Formula, System, Functional, Remark, Result
V_N near the Si₃N₄/GaN interface on the polar faces of GaN, "2.2 Å into the amorphous Si3N4 from interface 2, the N face, (000-1), of GaN against Si3N4, at a site bonded to 3 Si, Fermi level at the VBM of GaN, against N2 molecules", HISS, one site in one model; not checked against measurements, formation energy (q = 0) 2.27 eV; formation energy (q = -1) 6.75 eV
adsorbed IrO on Ir(100), -, optB88-vdW//rev-vdW-DF2, the same calculation in rev-vdW-DF2 missed its lab check, "E_form (ref. Ir(s), H₂O(g), H₂(g)) 0.13 eV"
"In_Si close to the interface of the a-SiO₂/a-InGaZnO₄ heterostructure, model no. 2", "0.3 Å into the amorphous SiO2 from interface 1, at a site bonded to 4 O, Fermi level at the VBM of amorphous InGaZnO4, against tetragonal In and Si", DFT (r2SCAN), one site in one model; not checked against measurements, formation energy (q = -1) 6.10 eV
cyclo[CCHCHCHCH] adsorbed on Al/Ru-terminated RuAl(110), -, RPBE//rev-vdW-DF2, the same calculation in rev-vdW-DF2 missed its lab check, formation energy w.r.t. CH₄(g) + H₂(g) 6.48 eV
CH₃CHI on Ru(0001) with 2.9 TMM nm⁻² preadsorbed, "1.02 nm² cell, tmm: trimethylenemethane", optB88-vdW//rev-vdW-DF2, the same calculation in rev-vdW-DF2 missed its lab check on clean surfaces, E_f [CH₄(g)/HI(g)/H₂(g) reference] 1.73 eV; ΔE_ads relative to the clean surface (positive = weaker adsorption) -0.27 eV
Rh(cyclo[C(CHCH3)CHCHCHCH])(cod) adsorbed on Rh(211), "cod: 1,5-cyclooctadiene", r2SCAN+rVV10//rev-vdW-DF2, "the same calculation in rev-vdW-DF2 missed its lab check; a bond is so stretched that an adsorbate may be little more than its pieces; an adsorbate's ring lies on the surface, and has nearly left its metal; some starts fell apart, so it may be short-lived; the slab's lower magnetic state isn't used", "E_form (ref. Rh(s), CH₄(g), H₂(g)) 12.33 eV"
interstitial O near the interface of Al2O3 on Ge(001), "0.5 Å into the Ge from interface 2, the lower (001) face of Ge against Al2O3, bonded to 3 Ge at charge 0, bonded to 1 Al + 2 Ge at charge -2, Fermi level at the VBM of Ge, against O2 molecules", HISS, one site in one model; not converged with the cell's size; not checked against measurements, formation energy (q = 0) -1.94 eV
atomic Si adsorbed on Ni-terminated δ-Ni2Si(100) (axes b < a < c) precovered with 13.4 Si per nm², 1.05 nm² cell, rev-vdW-DF2, this method missed its lab check on clean surfaces, formation energy w.r.t. SiH₄(g) + H₂(g) -0.19 eV
SiH₂Cl on Ru/Si-terminated RuSi(110) (CsCl type) with 7.2 Cl/nm² precoverage, 0.97 nm² cell, RPBE//rev-vdW-DF2, the same calculation in rev-vdW-DF2 missed its lab check on clean surfaces, E_f [SiH₄(g)/HCl(g)/H₂(g) reference] -0.59 eV; ΔE_ads relative to the clean surface (positive = weaker adsorption) 0.92 eV
CH₃C(CH)NH₂ on Al/Cu-terminated θ-CuAl₂(101), -, RPBE//rev-vdW-DF2, the same calculation in rev-vdW-DF2 missed its lab check, E_f [CH₄(g)/NH₃(g)/H₂(g) reference] 3.73 eV
Ti(CH3CH(CH2)O)(CH3CH(CH3)O) adsorbed on Si/Ti-terminated Ti5Si3(0001), -, optB88-vdW//rev-vdW-DF2, the same calculation in rev-vdW-DF2 missed its lab check; the program warned about an electronic state, "formation energy referenced to solid Ti and gas-phase CH₄, H₂O and H₂ -0.84 eV"
O_i near the a-Al₂O₃/bixbyite In₂O₃(001) interface, "2.7 Å into the amorphous Al2O3 from interface 2, bonded to 1 Al + 1 In + 1 O at charge +2, bonded to 3 Al at charge -2, Fermi level at the VBM of bixbyite In2O3, against O2 molecules", DFT (r2SCAN), one site in one model; its depth differs with its charge; not checked against measurements, formation energy (q = +1) 0.27 eV
cyclo-C(CH₂CH₃)CH₂CH₂CH₂CH₂_ads at the Co/Si-terminated CoSi₂(110) surface, -, rev-vdW-DF2, this method missed its lab check, formation energy w.r.t. CH₄(g) + H₂(g) 4.61 eV
near-interfacial interstitial C in a stack of nitrided SiO₂ on the polar faces of 4H-SiC, "0.6 Å into the amorphous SiO2 from interface 2, the C face, (000-1), of 4H-SiC against nitrided SiO2, bonded to 2 C at charge +2, bonded to 1 C + 3 Si at charge -2, Fermi level at the VBM of 4H-SiC, against graphite", HISS, one site in one model; includes a wider rearrangement of the stack; its rebonding leaves an atom further out short of a bond; the defect moves or rebonds away from this site; not converged with the cell's size; not checked against measurements, formation energy (q = 0) 0.93 eV
WCl on the Si-terminated tetragonal WSi₂(112) surface at an initial I coverage of 4.8 atoms/nm², 1.24 nm² cell, RPBE//rev-vdW-DF2, the same calculation in rev-vdW-DF2 missed its lab check on clean surfaces, "E_form (ref. W(s), HCl(g), H₂(g)) 0.35 eV; ΔE_ads relative to the clean surface (positive = weaker adsorption) 1.32 eV"
RhCl(CO) adsorbed on the Si-terminated (011) surface of MnP-type RhSi (axes b < a < c) with 3.8 Cl per nm² adsorbed beforehand, 1.58 nm² cell, optB88-vdW//rev-vdW-DF2, the same calculation in rev-vdW-DF2 missed its lab check on clean surfaces, "formation energy referenced to solid Rh and gas-phase CH₄, H₂O, HCl and H₂ 0.12 eV"
CHOH on Mo(321) at an initial Cp coverage of 2.4 nm⁻², 1.67 nm² cell, optB88-vdW//rev-vdW-DF2, the same calculation in rev-vdW-DF2 missed its lab check on clean surfaces; the layer has a lower arrangement that the search missed, E_f [CH₄(g)/H₂O(g)/H₂(g) reference] 0.88 eV
Mo(PF₃)₅ on a tetragonal MoSi₂(110) surface terminated by both Mo and Si atoms, -, optB88-vdW//rev-vdW-DF2, the same calculation in rev-vdW-DF2 missed its lab check, "formation energy referenced to solid Mo and gas-phase HF, PH₃ and H₂ -11.41 eV"
SiHCl₂ adsorbed on the Ni/Si-terminated (111) surface of NiSi precovered with 1.3 iPr-amd per nm², "1.54 nm² cell, iPr-amd: N,N'-diisopropylacetamidinate", rev-vdW-DF2, this method missed its lab check on clean surfaces, E_f [HCl(g)/SiH₄(g)/H₂(g) reference] -2.60 eV
Mo(NH₃)P/β-Mo₂N(001) (mixed Mo/N termination), -, optB88-vdW//rev-vdW-DF2, the same calculation in rev-vdW-DF2 missed its lab check, "formation energy referenced to solid Mo and gas-phase NH₃, PH₃ and H₂ -1.97 eV"
H interstitial in amorphous In-Sb-O (In:Sb = 5:1), "mean over sites, Fermi level at the conduction band minimum, against ½H2", HISS, a learned potential made the glass; not checked against measurements, "defect formation energy, q = +1 -0.92 eV; defect formation energy for q = -1, with only the hydride counted at q = -1 1.26 eV"
CH₂NH₂/D0_23-ZrAl₃(110) (Al-terminated), -, RPBE//rev-vdW-DF2, the same calculation in rev-vdW-DF2 missed its lab check, E_f [CH₄(g)/NH₃(g)/H₂(g) reference] 0.70 eV
W vacancy near the interface of a-HfO₂ on single-layer WSe₂, "3.2 Å into the monolayer WSe2 from interface 1, at a site bonded to 6 Se, Fermi level at the VBM of monolayer WSe2, against bcc W", HISS, one site in one model; the carrier is trapped on other atoms nearby; not converged with the cell's size; a hybrid's energy for a metal is a doubtful reference; not checked against measurements, formation energy (q = -3) 8.08 eV
interstitial hydrogen near the Al₂O₃/Si(001) heterointerface, "7.9 Å into the Si from interface 2, the lower (001) face of Si against Al2O3, bonded to 2 Si at charge +1, bonded to 1 Si at charge -1, Fermi level at the VBM of Si, against H2 molecules", hybrid DFT (HSE06), one site in one model; not checked against measurements, formation energy (q = 0) 1.76 eV; formation energy (q = -1) 2.45 eV
Hf(HBr)NBr₂ adsorbed on the Hf/N-terminated HfN(100) surface, -, optB88-vdW//rev-vdW-DF2, the same calculation in rev-vdW-DF2 missed its lab check, "formation energy referenced to solid Hf and gas-phase HBr, NH₃ and H₂ -6.54 eV"
"V_O filled by one H in amorphous In-La-O, In:La = 5:1", "mean over sites, Fermi level at the conduction band minimum, against ½O2 and ½H2", hybrid DFT (HSE06), a learned potential made the glass; not checked against measurements, "defect formation energy, q = +1 2.97 eV"
interstitial F in amorphous Ga-Zn oxide (Ga:Zn = 2:1), "at a site where it rests at charge -1 as a fluoride ion, with F bonded to Zn at 2.01 Å, Ga at 2.07 Å, Zn at 2.20 Å, Fermi level at the conduction band minimum, against ½F2", hybrid DFT (HSE06), a learned potential made the glass; not checked against measurements; one site in one model; includes a lasting rearrangement of the glass, "defect formation energy, q = -1 -3.52 eV"
interstitial hydrogen near the SiO₂/Si(001) heterointerface, "2.7 Å into the amorphous SiO2 from interface 1, bonded to 1 O at charge +1, bonded to 1 Si at charge -1, Fermi level at the VBM of Si, against H2 molecules", DFT (r2SCAN), one site in one model; its depth differs with its charge; not checked against measurements, formation energy (q = +1) 1.29 eV
AlH(CH3) adsorbed on Al-terminated γ-TiAl(110) precovered with 4.4 N(CH3)2 per nm², 1.37 nm² cell, rev-vdW-DF2, "this method missed its lab check on clean surfaces; the layer rearranges into a higher form than its reference, and a lower one may exist", ΔE_f vs. Al(s) and CH₄(g) -0.59 eV; ΔE_ads relative to the clean surface (positive = weaker adsorption) -0.29 eV
Al(CH3)2 adsorbed on Al/Co-terminated CoAl(110) precovered with 6.6 CO per nm², 0.91 nm² cell, rev-vdW-DF2, this method missed its lab check on clean surfaces, "E_form (ref. Al(s), CH₄(g), H₂(g)) -0.20 eV"
vacant arsenic site near the boundary between the HfO₂ overlayer and indium-terminated InAs(001), "5.0 Å into the InAs from interface 1, the upper cation-terminated (001) face of InAs against HfO2, at a site bonded to 4 In, Fermi level at the VBM of InAs, against grey As", DFT (r2SCAN), one site in one model; the defect moves or rebonds away from this site; not converged with the cell's size; not checked against measurements, formation energy (q = -3) 4.79 eV
BH2 adsorbed on Pt(111), -, RPBE//rev-vdW-DF2, "the same calculation in rev-vdW-DF2 missed its lab check; some starts fell apart, so it may be short-lived", formation energy w.r.t. BH₃(g) + H₂(g) -1.51 eV